PBE+D3(BJ) gives Nb2W2S7Se [P3m1] (+3% uniaxial strain along [1-100], other dimensions held) (remark: doubtful) a mean density of states in a window of roughly ±0.4 eV centred on EF of 0.362 states/eV per atom.

hybrid DFT (HSE06) predicts that GaF3 [R-3c] has a calculated direct gap Eg,dir of 7.068 eV. In experiments on GaF3 (R-3c), the band gap is 9.6 eV (rhombohedral).

revPBE predicts that Co3PbN [Pm-3m] (remark: doubtful) has a V/N of 12.4 Å^3/atom.

PBEsol+SOC predicts that a 2D form of Ga2SeS (remark: doubtful) has an EA of 3.93 eV.

SevenNet-0 (machine-learned potential) gives SrCaPt3O8 [R3m] a compression modulus of 123 GPa.

GW (G0W0 from PBE) gives GaAlPAs [P3m1] (-1% biaxial strain in the (0001) plane) a calculated energy gap of 1.66 eV.

GLLB-SC predicts that BaPbHf2O6 [P4/mmm] (+1.6% biaxial strain in the (001) plane) has a calculated direct gap Eg,dir of 6.287 eV.

DFT (LDA) predicts that CdMnSe2 [Cm] (-1.6% biaxial strain in the (010) plane) has a magnetization M of 0.00 μ_B/atom.